[r2SCAN meta-GGA] trigonal HfTa3C2 (P-3m1, #164): density = 14.52 g/cm³, energy above competing phases = 82 meV/atom, cohesive energy = 8.22 eV/atom, states at Fermi level = 0.41 per eV per atom
[r2SCAN meta-GGA] (10-10) hexagonal Y5Co19P12 surface (P-62m, #189): surface energy = 1.92 J/m²
[r2SCAN meta-GGA] (100) orthorhombic KNa2GaO3 surface (Pnma, #62): surface energy = 0.78 J/m²
[r2SCAN meta-GGA] La3Bi2Te (C2/m): phonon-limited resistivity at 300 K along the best direction in r2SCAN = 26.91 μΩ cm, ratio of the highest to the lowest resistivity by direction in r2SCAN = 1.01, phonon-limited resistivity at 77 K by Ziman's formula = 5.42 μΩ cm, rise of the phonon-limited resistivity with temperature at 300 K in r2SCAN = 0.346 % per K, Drude lifetime of the electrons at 300 K in r2SCAN = 17.2 fs, plasma energy in r2SCAN = 3.24 eV
[HSE06 hybrid DFT] Sc3AsTe3 (P21/m): formation energy = -1.44 eV per atom
[r2SCAN meta-GGA] Ca3MnN3 (Cmcm): density = 3.39 g/cm³, energy above competing phases = -48 meV/atom, cohesive energy = 4.45 eV/atom
[r2SCAN+U] monoclinic Mn3Ga2O8 (C2/m, #12): calculated band gap = 1.31 eV
[r2SCAN meta-GGA] monoclinic Ti3BiTe (P21/m, #11): density = 7.34 g/cm³, energy above competing phases = 35 meV/atom, cohesive energy = 4.18 eV/atom, states at Fermi level = 0.58 per eV per atom